Calculated properties

formula; space group; method; result
K2NaOBr; P4/mmm; DFT-r2SCAN; "density 2.62 g/cm³; energy above competing phases 36 meV/atom; cohesive energy 2.91 eV/atom"
Th2TiAl3; R-3m; DFT-r2SCAN; "density 7.54 g/cm³; energy above competing phases -3 meV/atom; cohesive energy 4.96 eV/atom; states at Fermi level 0.89 per eV per atom"